Relaxed structures from a DFT study of interstitial H near the interface of Si3N4 on the polar faces of Al0.25Ga0.75N

They can include metastable forms and reference structures, such as a clean host or a free molecule. Learned potentials proposed many of the starting structures, and made any amorphous part.

A periodic cell (Al20Ga55H22N146Si50, charge -1), relaxed in r2SCAN:
293
Lattice="11.4786 0 0 -0.4415 11.4701 0 -0.3003 -0.2072 23.7841" pbc="T T T"
H 7.362 10.406 0.067
N 0.012 6.62 0.54
N 9.136 4.401 0.689
N 6.908 2.001 0.841
N 3.775 2.719 0.811
N 0.713 3.485 0.827
N 6.047 5.033 0.767
N 4.259 11.083 0.773
N 1.583 0.432 0.938
N 8.257 7.376 0.919
N 5.188 8.043 0.911
N 2.065 8.914 0.852
N 10.485 9.709 0.898
N 3.058 5.804 0.962
N 7.416 10.421 1.075
N 9.998 1.228 1.167
Ga 10.095 7.853 1.323
Al 0.232 1.714 1.44
Ga 8.656 2.492 1.351
Ga 5.627 3.209 1.415
Ga 2.509 4.091 1.439
Ga 10.909 4.841 1.387
Ga 7.809 5.569 1.436
Al 4.723 6.268 1.449
Ga 1.742 7.042 1.378
Ga 6.507 0.291 1.451
Ga 3.379 0.922 1.455
Ga 6.936 8.633 1.544
Ga 3.858 9.335 1.495
Al 0.755 10.144 1.462
Al 9.164 10.982 1.518
N 0.379 1.747 3.35
N 10.929 4.828 3.316
N 10.075 7.827 3.3
N 0.826 10.102 3.343
N 6.482 0.207 3.409
N 3.441 0.95 3.381
N 8.687 2.563 3.392
N 5.596 3.332 3.379
N 2.533 4.062 3.401
N 7.782 5.561 3.371
N 4.784 6.331 3.375
N 1.697 7.12 3.38
N 3.855 9.322 3.424
N 9.163 10.862 3.406
N 6.896 8.605 3.461
Ga 10.04 1.248 3.89
Al 3.006 5.829 3.917
Ga 1.655 0.453 4.001
Ga 6.931 2.025 3.98
Ga 3.85 2.766 3.997
Ga 0.775 3.521 3.992
Ga 9.155 4.309 3.989
Al 6.05 5.063 3.978
Ga -0.07 6.59 3.99
Ga 8.293 7.347 3.976
Al 5.175 8.073 4.018
Al 2.102 8.858 4.005
Ga 10.51 9.619 3.986
Ga 7.388 10.414 4.029
Ga 4.306 11.142 4.046
N 1.672 0.451 5.944
N 10.07 1.229 5.898
N 6.938 1.954 5.949
N 3.858 2.746 5.94
N 0.748 3.547 5.946
N 9.228 4.319 5.941
N 6.078 5.045 5.868
N 2.971 5.839 5.85
N -0.055 6.553 5.949
N 8.308 7.364 5.92
N 5.159 8.128 5.9
N 2.137 8.85 5.906
N 10.525 9.637 5.928
N 7.376 10.449 5.973
N 4.331 11.128 5.999
Ga 8.735 2.498 6.504
Ga 5.633 3.263 6.547
Ga 2.54 4.051 6.535
Al 10.958 4.804 6.541
Ga 7.844 5.564 6.509
Ga 4.744 6.318 6.52
Al 1.695 7.09 6.491
Ga 10.087 7.861 6.547
Ga 6.946 8.635 6.521
Al 3.866 9.363 6.532
Ga 9.185 10.921 6.537
Al 6.508 0.211 6.559
Ga 3.43 0.965 6.591
Ga 0.344 1.738 6.567
Ga 0.81 10.134 6.583
N 10.98 4.788 8.434
N 7.805 5.554 8.443
N 1.711 7.091 8.381
N 3.907 9.325 8.42
N 6.511 0.21 8.458
N 3.407 0.999 8.547
N 0.402 1.697 8.542
N 8.739 2.5 8.458
N 5.608 3.286 8.504
N 2.596 4.003 8.494
N 4.81 6.314 8.48
N 10.09 7.902 8.488
N 6.929 8.616 8.463
N 0.835 10.185 8.547
N 9.197 10.91 8.498
Ga 9.182 4.309 9.025
Ga -0.051 6.598 9.034
Ga 8.3 7.353 9.025
Al 5.207 8.087 9.035
Ga 10.069 1.232 9.107
Ga 6.963 1.997 9.089
Al 3.882 2.755 9.117
Ga 0.827 3.512 9.14
Al 6.09 5.032 9.056
Ga 3.007 5.811 9.092
Ga 2.143 8.847 9.119
Ga 7.414 10.404 9.083
Ga 4.29 11.128 9.083
Al 1.701 0.452 9.182
Ga 10.541 9.688 9.194
N 9.188 4.315 10.946
N 6.124 4.998 10.947
N 8.341 7.375 10.931
N 5.209 8.085 10.917
N 3.896 2.759 11.011
N 2.964 5.837 11.036
N -0.017 6.638 10.953
N 7.426 10.407 11.042
N 4.253 11.043 11.019
N 1.679 0.45 11.105
N 10.06 1.293 11.051
N 7.031 1.977 11.058
N 0.815 3.492 11.139
N 2.182 8.793 11.077
N 10.554 9.75 11.211
Ga 10.961 4.862 11.524
Ga 6.462 0.163 11.586
Al 8.777 2.579 11.562
Ga 5.666 3.224 11.629
Ga 7.856 5.616 11.588
Ga 4.782 6.273 11.553
Ga 10.098 7.896 11.603
Ga 6.984 8.594 11.562
Al 3.926 9.261 11.615
Ga 3.469 0.964 11.725
Al 0.341 1.704 11.655
Al 1.67 7.062 11.675
Ga 2.604 4.055 11.786
Ga 9.126 11.022 11.754
Ga 0.947 10.105 11.859
H 0.206 1.521 13.23
H 3.719 1.123 13.294
N 6.109 0.01 13.418
N 8.928 2.951 13.361
N 10.8 5.191 13.449
N 5.031 6.116 13.441
N 7.001 8.286 13.447
N 8.083 5.769 13.502
N 1.41 7.133 13.545
N 10.008 7.807 13.492
N 2.98 4.287 13.648
N 4.085 8.681 13.551
N 5.601 3.142 13.715
N 9.033 -0.012 13.776
N 1.636 9.809 13.77
H 6.577 3.392 13.915
H -0.005 4.527 13.863
Si 9.153 4.559 13.933
H 4.273 9.616 13.95
Si 8.411 7.414 14.007
Si 5.514 7.619 14.041
Si -0.199 6.83 14.112
Si 4.586 4.662 14.197
H 0.488 2.672 14.27
Si 2.413 8.319 14.306
H 9.347 10.967 14.317
Si 5.638 1.347 14.448
Si 8.858 1.718 14.528
Si 6.976 11.177 14.475
N 0.594 3.395 14.994
N 7.292 1.382 15.132
Si 2.212 3.911 15.117
Si 0.962 10.594 15.052
N 1.591 0.799 15.295
N 10.728 10.63 15.412
N 9.22 4.301 15.599
N 10.145 1.834 15.676
N 3.422 2.754 15.687
N 5.712 7.66 15.748
N 8.483 7.852 15.71
N 4.692 0.474 15.759
N 6.614 10.178 15.783
N 4.756 4.856 15.919
N -0.358 6.782 15.857
Si -0.052 0.797 16.009
Si 10.649 3.45 16.011
N 2.834 8.031 15.995
Si 3.06 1.19 16.106
H 9.068 5.098 16.204
N 1.992 5.256 16.248
Si 7.058 8.59 16.297
Si 9.831 7.576 16.738
Si 4.398 7.938 16.746
N 1.311 10.016 16.698
Si 4.605 3.363 16.81
Si 5.294 10.873 16.778
H 6.487 2.069 16.918
Si 3.494 5.408 17.04
Si 0.533 5.751 16.999
Si -0.353 10.196 17.057
N -0.372 4.223 17.44
Si 2.523 9.166 17.433
N 4.255 9.586 17.363
N 5.76 2.39 17.561
N -0.118 0.324 17.703
N 2.605 1.376 17.74
H 6.84 6.049 17.683
N 10.333 8.921 17.742
N 9.424 6.434 17.935
N 4.096 6.711 17.948
N 6.853 0.129 18.025
N 3.576 4.021 18.03
N 7.089 8.774 18.005
H 2.039 0.649 18.15
H 8.702 2.212 18.25
N 0.631 6.75 18.432
Si 7.95 6.004 18.648
N 9.596 2.232 18.73
Si 7.389 10.375 18.729
Si 2.761 2.747 18.751
Si 10.064 3.896 18.862
Si 5.916 1.302 19.015
Si 10.367 0.745 19.062
N 8.379 4.451 19.209
Si 10.594 6.51 19.226
N 2.133 8.849 19.169
N 9.013 10.702 19.241
Si 10.135 9.322 19.449
Si 6.535 8.137 19.577
Si 4.305 6.289 19.678
N 5.034 -0.091 19.823
N 1.44 3.087 19.789
Si 1.626 7.272 19.786
N 3.946 2.25 19.88
N 10.964 4.96 19.906
N 5.449 4.909 20.019
N 2.598 5.882 20.131
N 7.524 6.869 20.096
N 9.919 7.794 20.147
N 4.926 7.934 20.126
N 6.457 2.484 20.241
N 6.697 9.755 20.186
N 2.204 0.325 20.303
Si 7.142 4.06 20.308
N -0.005 9.921 20.403
Si 1.741 10.074 20.402
Si 1.167 4.66 20.477
Si 3.822 0.72 20.636
N 11.055 1.064 20.61
Si 4.938 3.365 20.603
Si 4.825 9.734 20.669
Si 1.169 1.624 20.771
H -0.349 10.795 20.821
Si 8.726 7.366 21.324
N 0.709 7.348 21.406
H 0.152 8.201 21.37
N 3.153 9.879 21.524
Si 7.318 10.09 21.8
N 8.516 0.199 22.018
N 7.332 4.341 22.046
H 7.764 0.892 22.072
N 4.492 3.644 22.244
N 0.776 4.776 22.189
N 9.555 6.007 22.198
N 8.218 8.708 22.204
N 4.079 0.943 22.321
Si 10.165 1.031 22.266
N 1.67 2.254 22.333
N 5.555 10.144 22.275
N 10.085 2.998 22.36
H 5.433 6.144 22.397
Si -0.164 6.196 22.491
Si 8.959 4.349 22.683
Si 5.747 4.755 22.791
Si 4.069 10.828 22.801
Si 3.398 2.414 22.863
Si 0.301 3.252 22.864
H 1.832 8.682 23.614
H 1.195 0.304 23.7
H 7.91 7.346 23.69
H 4.927 7.898 23.675
H 10.089 9.564 23.659

A periodic cell (Al20Ga55H22N146Si50, net moment 1 μB), relaxed in r2SCAN:
293
Lattice="11.4786 0 0 -0.4415 11.4701 0 -0.3003 -0.2072 23.7841" pbc="T T T"
H 7.4 10.327 0.052
N 0.026 6.63 0.545
N 9.159 4.409 0.683
N 6.941 1.999 0.823
N 3.792 2.72 0.822
N 0.727 3.503 0.833
N 6.066 5.032 0.772
N 4.286 11.086 0.772
N 3.076 5.812 0.95
N 8.283 7.38 0.925
N 5.214 8.047 0.915
N 2.09 8.915 0.859
N 10.517 9.704 0.889
N 1.602 0.437 1.002
N 10.079 1.238 1.142
N 7.454 10.421 1.055
Ga 8.66 2.535 1.338
Ga 10.124 7.858 1.346
Ga 6.519 0.283 1.433
Ga 3.339 0.899 1.447
Ga 5.64 3.199 1.413
Ga 10.936 4.863 1.405
Ga 7.818 5.579 1.445
Ga 1.769 7.058 1.385
Al 0.401 1.701 1.487
Ga 2.55 4.103 1.455
Al 4.739 6.274 1.455
Ga 3.875 9.342 1.5
Al 0.805 10.204 1.451
Al 9.201 10.922 1.523
Ga 6.954 8.63 1.556
N 8.743 2.534 3.347
N 10.949 4.84 3.321
N 10.088 7.835 3.31
N 6.512 0.203 3.39
N 3.481 0.957 3.397
N 0.367 1.766 3.382
N 5.631 3.327 3.373
N 2.557 4.062 3.408
N 7.807 5.551 3.372
N 4.806 6.33 3.377
N 1.719 7.114 3.383
N 3.879 9.323 3.428
N 0.841 10.077 3.36
N 9.197 10.898 3.391
N 6.924 8.608 3.466
Al 3.027 5.83 3.932
Ga 1.684 0.441 3.966
Ga 10.076 1.249 3.988
Ga 6.957 2.014 3.968
Ga 3.878 2.758 4.004
Ga 0.797 3.537 4.012
Ga 9.184 4.303 3.986
Al 6.07 5.06 3.982
Ga -0.047 6.603 4.003
Ga 8.314 7.343 3.988
Al 5.195 8.076 4.024
Al 2.123 8.856 4.012
Ga 10.545 9.624 3.995
Ga 7.411 10.42 4.03
Ga 4.329 11.145 4.048
N 1.689 0.455 5.93
N 10.086 1.231 5.939
N 6.966 1.956 5.934
N 3.88 2.752 5.946
N 9.244 4.309 5.931
N 6.097 5.045 5.868
N 2.989 5.842 5.858
N 8.325 7.362 5.925
N 5.179 8.128 5.903
N 2.157 8.85 5.913
N 10.535 9.642 5.933
N 0.768 3.552 5.957
N -0.04 6.556 5.955
N 7.399 10.451 5.969
N 4.356 11.129 6
Ga 8.746 2.503 6.532
Ga 5.654 3.263 6.55
Ga 2.563 4.055 6.545
Al 10.974 4.806 6.549
Ga 7.861 5.562 6.513
Ga 4.763 6.32 6.527
Al 1.713 7.093 6.502
Ga 6.963 8.636 6.526
Al 3.885 9.365 6.537
Al 6.529 0.213 6.561
Ga 3.447 0.965 6.586
Ga 0.378 1.739 6.581
Ga 10.104 7.864 6.556
Ga 0.83 10.141 6.582
Ga 9.2 10.914 6.564
N 10.989 4.791 8.439
N 7.821 5.556 8.445
N 1.723 7.093 8.389
N 3.921 9.328 8.424
N 6.528 0.215 8.458
N 3.421 1.002 8.546
N 8.751 2.505 8.472
N 5.624 3.287 8.505
N 2.61 4.007 8.502
N 4.824 6.316 8.484
N 10.103 7.906 8.493
N 6.942 8.621 8.465
N 0.848 10.19 8.549
N 9.209 10.912 8.513
N 0.417 1.7 8.551
Ga 9.194 4.315 9.038
Ga -0.039 6.602 9.041
Ga 8.312 7.357 9.03
Al 5.22 8.09 9.039
Ga 10.084 1.236 9.119
Ga 6.974 2 9.101
Al 3.896 2.757 9.118
Ga 0.84 3.517 9.148
Al 6.104 5.034 9.06
Ga 3.02 5.815 9.098
Ga 2.156 8.852 9.122
Ga 7.424 10.406 9.093
Ga 4.303 11.132 9.082
Al 1.718 0.455 9.188
Ga 10.557 9.691 9.202
N 6.133 5.001 10.949
N 8.348 7.381 10.935
N 5.217 8.089 10.922
N 3.906 2.764 11.014
N 9.196 4.319 10.956
N 2.971 5.841 11.042
N -0.011 6.642 10.959
N 7.434 10.41 11.05
N 4.262 11.047 11.02
N 1.692 0.457 11.114
N 10.07 1.297 11.06
N 7.039 1.98 11.067
N 0.822 3.497 11.145
N 2.189 8.798 11.081
N 10.564 9.755 11.217
Ga 10.969 4.867 11.53
Ga 6.469 0.166 11.589
Al 8.785 2.582 11.571
Ga 5.674 3.231 11.634
Ga 7.862 5.621 11.591
Ga 4.789 6.276 11.555
Ga 10.105 7.901 11.606
Ga 6.989 8.598 11.566
Al 3.934 9.266 11.615
Ga 3.482 0.97 11.726
Al 0.351 1.71 11.662
Al 1.677 7.067 11.679
Ga 2.611 4.06 11.787
Ga 9.134 11.025 11.758
Ga 0.955 10.111 11.861
H 0.211 1.528 13.239
H 3.757 1.138 13.3
N 6.106 0.005 13.419
N 8.933 2.955 13.371
N 5.03 6.117 13.445
N 10.8 5.199 13.456
N 8.083 5.775 13.505
N 10.008 7.816 13.497
N 6.999 8.291 13.453
N 1.41 7.14 13.551
N 4.083 8.685 13.556
N 5.597 3.148 13.721
N 2.975 4.29 13.653
N 9.03 -0.005 13.784
N 1.635 9.818 13.777
H 6.572 3.397 13.928
H -0.005 4.535 13.868
Si 9.152 4.565 13.934
H 4.276 9.621 13.95
Si 8.411 7.419 14.006
Si 5.511 7.621 14.041
Si -0.2 6.838 14.114
Si 4.581 4.665 14.2
H 0.477 2.676 14.271
Si 2.412 8.327 14.307
H 9.341 10.972 14.324
Si 5.623 1.348 14.436
Si 8.849 1.722 14.536
Si 6.971 11.182 14.476
N 0.586 3.394 15.001
N 7.279 1.386 15.134
Si 2.204 3.914 15.118
Si 0.959 10.602 15.056
N 1.585 0.807 15.303
N 10.724 10.639 15.426
N 9.211 4.309 15.602
N 10.131 1.838 15.699
N 3.41 2.76 15.697
N 8.48 7.859 15.711
N 4.682 0.476 15.76
N 5.706 7.66 15.752
N 6.607 10.182 15.785
N 4.745 4.861 15.927
N -0.364 6.791 15.864
Si -0.054 0.809 16.011
Si 10.639 3.457 16.009
N 2.828 8.039 16.001
Si 3.056 1.194 16.112
H 9.062 5.109 16.203
N 1.979 5.26 16.252
Si 7.051 8.593 16.29
Si 9.824 7.585 16.738
Si 4.392 7.942 16.747
N 1.312 10.03 16.706
Si 4.589 3.37 16.817
Si 5.283 10.876 16.769
H 6.462 2.07 16.91
Si 3.481 5.415 17.041
Si 0.523 5.758 17
Si -0.349 10.201 17.061
N -0.388 4.228 17.445
Si 2.521 9.172 17.434
N 4.254 9.589 17.373
N 5.745 2.393 17.566
N -0.113 0.333 17.718
H 6.817 6.071 17.7
N 10.331 8.931 17.749
N 2.606 1.38 17.75
N 9.409 6.446 17.941
N 6.855 0.135 18.017
N 3.558 4.03 18.04
N 4.082 6.718 17.953
N 7.088 8.774 18.001
H 2.062 0.641 18.168
H 8.719 2.208 18.244
N 0.617 6.749 18.442
Si 7.936 6.021 18.653
Si 7.381 10.375 18.71
N 9.584 2.233 18.778
Si 2.732 2.759 18.751
Si 10.047 3.912 18.855
Si 10.355 0.733 19.044
Si 5.924 1.301 19.001
N 8.356 4.459 19.203
Si 10.577 6.519 19.227
N 2.114 8.86 19.174
N 9.001 10.706 19.252
Si 10.129 9.326 19.451
Si 6.516 8.147 19.57
Si 4.288 6.297 19.677
N 5.01 -0.061 19.807
N 1.381 3.089 19.775
Si 1.613 7.282 19.789
N 3.874 2.289 19.927
N 10.932 4.969 19.916
N 5.435 4.916 20.027
N 2.579 5.885 20.134
N 7.511 6.888 20.109
N 4.91 7.945 20.125
N 6.427 2.489 20.24
N 9.912 7.803 20.152
N 6.671 9.773 20.165
N 2.174 0.335 20.311
Si 7.112 4.072 20.295
N -0.02 9.925 20.422
Si 1.728 10.083 20.409
Si 1.142 4.674 20.46
Si 3.8 0.741 20.635
N 11.022 1.061 20.642
Si 4.909 3.376 20.613
Si 4.799 9.753 20.652
Si 1.164 1.642 20.783
H -0.37 10.776 20.868
Si 8.713 7.403 21.322
N 0.7 7.366 21.413
H 0.151 8.226 21.377
N 3.146 9.895 21.516
Si 7.274 10.123 21.766
N 8.404 0.323 21.922
H 7.6 0.956 21.947
Si 9.915 1.238 21.998
N 7.331 4.335 22.04
N 0.756 4.805 22.18
N 9.544 6.027 22.208
N 8.232 8.783 22.18
N 4.069 0.952 22.318
N 1.638 2.271 22.338
N 4.483 3.651 22.259
N 5.545 10.173 22.256
N 10.079 2.984 22.372
H 5.446 6.146 22.4
Si -0.168 6.231 22.503
Si 8.939 4.389 22.688
Si 5.742 4.756 22.8
Si 4.053 10.84 22.805
Si 3.394 2.41 22.883
Si 0.349 3.308 22.887
H 10.719 0.559 23.06
H 1.855 8.695 23.621
H 7.931 7.331 23.698
H 4.948 7.899 23.678
H 10.12 9.52 23.651

A periodic cell (Al20Ga55H22N146Si50, charge +1), relaxed in r2SCAN:
293
Lattice="11.4786 0 0 -0.4415 11.4701 0 -0.3003 -0.2072 23.7841" pbc="T T T"
H 7.23 10.445 -0.002
N 10.138 1.224 0.449
N 0.053 6.645 0.54
N 6.66 2.079 0.603
N 9.158 4.449 0.666
N 0.72 3.561 0.834
N 6.151 5.121 0.8
N 2.12 8.903 0.825
N 10.564 9.734 0.792
N 4.282 11.046 0.791
N 1.671 0.453 0.895
N 4.03 2.713 0.905
N 3.137 5.824 0.919
N 8.323 7.452 0.905
N 5.249 8.082 0.907
N 7.434 10.511 0.986
Ga 8.689 2.542 1.109
Al 0.344 1.76 1.316
Ga 2.621 4.076 1.295
Ga 10.164 7.893 1.314
Al 9.227 11.006 1.299
Ga 6.469 0.301 1.432
Ga 10.957 4.905 1.397
Al 4.782 6.322 1.448
Ga 1.799 7.035 1.364
Al 0.835 10.162 1.404
Ga 3.442 0.949 1.471
Ga 7.884 5.665 1.466
Ga 6.985 8.694 1.525
Ga 3.886 9.316 1.522
Ga 5.713 3.423 1.676
N 8.723 2.524 3.142
N 0.353 1.752 3.223
N 9.213 10.954 3.211
N 2.587 4.06 3.316
N 10.952 4.858 3.306
N 10.115 7.874 3.275
N 0.865 10.122 3.287
N 6.507 0.259 3.353
N 3.467 0.97 3.389
N 7.832 5.594 3.38
N 4.83 6.356 3.371
N 1.735 7.128 3.355
N 6.943 8.65 3.434
N 3.889 9.339 3.433
N 5.689 3.376 3.523
Ga 10.074 1.266 3.894
Ga 0.819 3.537 3.921
Ga 9.188 4.299 3.926
Al 3.04 5.83 3.897
Ga 10.541 9.677 3.92
Ga 1.667 0.47 3.958
Ga 7.007 2.024 4
Ga 3.867 2.783 4.01
Al 6.106 5.139 4.046
Ga -0.036 6.623 3.986
Ga 8.344 7.391 3.98
Al 5.215 8.103 4.022
Al 2.128 8.87 3.995
Ga 7.445 10.462 3.966
Ga 4.328 11.16 4.049
N 10.085 1.251 5.85
N 2.995 5.85 5.829
N 1.685 0.474 5.898
N 6.987 1.967 5.931
N 3.886 2.764 5.936
N 0.776 3.554 5.882
N 9.243 4.303 5.875
N 6.109 5.08 5.903
N -0.036 6.572 5.929
N 8.337 7.385 5.909
N 5.188 8.148 5.893
N 2.153 8.867 5.888
N 10.534 9.673 5.864
N 7.412 10.476 5.909
N 4.363 11.147 5.984
Ga 8.765 2.513 6.528
Ga 5.662 3.283 6.548
Ga 2.558 4.067 6.53
Al 10.98 4.809 6.502
Ga 7.886 5.58 6.511
Ga 4.758 6.343 6.537
Al 1.717 7.102 6.486
Ga 10.115 7.893 6.533
Ga 6.973 8.66 6.513
Al 3.885 9.378 6.529
Ga 9.206 10.937 6.532
Al 6.541 0.221 6.554
Ga 3.447 0.98 6.581
Ga 0.371 1.759 6.55
Ga 0.824 10.155 6.562
N 6.53 0.218 8.444
N 10.989 4.792 8.398
N 7.831 5.561 8.436
N 1.724 7.099 8.372
N 6.942 8.633 8.449
N 3.917 9.336 8.412
N 3.418 1.007 8.53
N 0.41 1.706 8.514
N 8.756 2.506 8.457
N 5.626 3.29 8.495
N 2.605 4.011 8.482
N 4.819 6.324 8.484
N 10.106 7.92 8.467
N 0.842 10.197 8.521
N 9.208 10.922 8.479
Ga 9.202 4.317 9.034
Ga -0.042 6.604 9.023
Ga 8.315 7.368 9.022
Al 5.217 8.097 9.04
Ga 10.085 1.238 9.116
Ga 6.975 2.002 9.102
Al 3.894 2.763 9.114
Ga 0.836 3.521 9.136
Al 6.106 5.04 9.055
Ga 3.014 5.818 9.101
Ga 2.15 8.859 9.117
Ga 7.426 10.413 9.093
Ga 4.303 11.136 9.081
Al 1.711 0.459 9.172
Ga 10.554 9.7 9.195
N 9.193 4.308 10.95
N 6.127 4.997 10.944
N -0.021 6.637 10.942
N 8.34 7.38 10.925
N 5.206 8.084 10.921
N 3.9 2.762 11.007
N 2.96 5.836 11.042
N 7.427 10.408 11.047
N 4.257 11.046 11.013
N 1.682 0.452 11.091
N 10.065 1.29 11.053
N 7.034 1.976 11.065
N 0.815 3.49 11.13
N 2.176 8.801 11.077
N 10.554 9.752 11.207
Ga 10.964 4.862 11.528
Ga 6.46 0.163 11.6
Al 8.781 2.574 11.578
Ga 5.667 3.226 11.642
Ga 7.858 5.616 11.583
Ga 4.78 6.265 11.564
Ga 10.096 7.897 11.604
Ga 6.978 8.593 11.57
Al 3.923 9.262 11.617
Ga 3.469 0.966 11.72
Al 0.348 1.701 11.658
Al 1.665 7.066 11.675
Ga 2.602 4.052 11.794
Ga 9.125 11.021 11.767
Ga 0.942 10.113 11.87
H 0.226 1.492 13.234
H 3.704 1.116 13.295
N 6.086 -0.006 13.43
N 8.929 2.932 13.381
N 10.789 5.186 13.449
N 8.07 5.757 13.495
N 5.003 6.089 13.459
N 1.39 7.139 13.543
N 9.989 7.804 13.494
N 6.973 8.268 13.452
N 4.055 8.675 13.558
N 5.576 3.125 13.735
N 2.957 4.25 13.666
N 9.013 -0.021 13.798
N 1.589 9.822 13.805
H -0.018 4.521 13.868
Si 9.141 4.551 13.933
H 6.549 3.373 13.951
Si 8.39 7.4 14.003
Si 5.482 7.599 14.044
H 4.258 9.608 13.956
Si -0.216 6.825 14.111
Si 4.557 4.637 14.226
H 0.447 2.638 14.281
Si 2.382 8.326 14.316
H 9.319 10.957 14.347
Si 5.601 1.327 14.461
Si 6.951 11.163 14.491
Si 8.83 1.706 14.559
N 0.552 3.374 14.993
Si 2.175 3.873 15.126
Si 0.912 10.595 15.098
N 7.258 1.365 15.155
N 1.534 0.795 15.388
N 10.681 10.628 15.491
N 9.199 4.301 15.6
N 10.096 1.819 15.744
N 3.367 2.716 15.731
N 8.456 7.832 15.71
N 4.652 0.446 15.781
N 5.674 7.629 15.754
N 6.581 10.153 15.795
N -0.381 6.766 15.86
Si 10.617 3.438 16.014
N 4.71 4.81 15.962
N 2.798 8.025 16.008
Si -0.103 0.788 16.105
Si 3.021 1.159 16.177
H 9.044 5.096 16.207
N 1.954 5.228 16.249
Si 7.022 8.557 16.29
Si 9.806 7.559 16.731
N 1.285 10.01 16.743
Si 4.359 7.902 16.752
Si 5.251 10.838 16.779
Si 4.535 3.322 16.862
H 6.414 2.04 16.958
Si 0.505 5.729 16.998
Si 3.438 5.362 17.069
Si -0.373 10.177 17.116
N 4.234 9.55 17.396
N 11.077 4.189 17.456
Si 2.499 9.144 17.453
N 5.691 2.348 17.615
H 6.798 6.042 17.703
N -0.164 0.292 17.819
N 2.617 1.322 17.84
N 10.309 8.887 17.76
N 9.402 6.414 17.929
N 6.815 0.085 18.04
N 4.042 6.676 17.961
N 7.049 8.72 18.003
N 3.489 3.977 18.082
H 2.044 0.588 18.23
H 8.73 2.16 18.291
N 0.614 6.717 18.44
Si 7.931 5.993 18.641
Si 7.338 10.313 18.712
N 9.574 2.187 18.859
Si 2.685 2.705 18.852
Si 10.045 3.861 18.874
Si 5.908 1.247 19.032
Si 10.273 0.657 19.169
N 8.348 4.425 19.177
Si 10.574 6.476 19.212
N 2.11 8.827 19.2
N 8.942 10.618 19.278
Si 10.107 9.271 19.453
Si 6.482 8.089 19.57
Si 4.255 6.244 19.679
Si 1.609 7.238 19.795
N 4.956 -0.065 19.869
N 1.308 2.979 19.883
N 10.92 4.936 19.923
N 3.816 2.318 20.072
N 5.414 4.889 20.057
N 2.556 5.824 20.148
N 7.51 6.855 20.107
N 9.921 7.749 20.149
N 4.879 7.887 20.134
N 6.616 9.723 20.168
N 6.44 2.454 20.256
Si 7.125 4.047 20.282
N -0.039 9.88 20.415
Si 1.708 10.048 20.439
N 2.144 0.303 20.465
Si 1.11 4.602 20.486
Si 3.769 0.768 20.747
Si 4.941 3.351 20.663
Si 4.772 9.696 20.651
N 10.849 0.896 20.834
Si 0.997 1.531 20.924
H -0.426 10.701 20.895
Si 8.726 7.373 21.308
N 0.72 7.342 21.421
H 0.152 8.19 21.373
N 3.126 9.834 21.565
Si 7.262 10.05 21.758
H 7.506 0.877 21.857
N 8.321 0.264 21.959
N 7.395 4.406 22.006
Si 9.768 1.269 22.243
N 0.753 4.754 22.196
N 9.582 6.051 22.222
N 8.255 8.749 22.173
N 9.974 3.044 22.34
N 5.545 10.016 22.287
N 4.271 0.87 22.399
N 4.832 3.577 22.367
H 5.477 6.207 22.415
N 1.141 1.939 22.517
Si -0.132 6.211 22.498
Si 8.966 4.447 22.66
Si 5.892 4.85 22.806
Si 4.079 10.699 22.818
Si 0.244 3.265 22.872
Si 4.768 2.179 23.312
H 1.916 8.659 23.589
H 10.187 9.48 23.553
H 1.402 0.47 23.663
H 7.971 7.404 23.674
H 4.967 7.946 23.67
